First-principles data

bismuth indium oxide (Bi₂InO₆) in P4₂/mnm; r2SCAN, for the best-conducting or the mean polarisation; lowest plasmon energy for the most conductive or the average polarisation: 1.16 eV
KMg2SbP in P4/nmm; r2SCAN, for the best-conducting or the mean polarisation; lowest plasmon energy for the most conductive or the average polarisation: 2.09 eV
Ge₄Te₅ in P-3m1; r2SCAN+D4, for the best-conducting or the mean polarisation (remark: above a zero of ε1 at 1.04 eV that is too damped to count); lowest plasmon energy for the most conductive or the average polarisation: 16.79 eV
intermetallic Li₂ZnGa in P-43m; r2SCAN, for the best-conducting or the mean polarisation; lowest plasmon energy for the most conductive or the average polarisation: 1.99 eV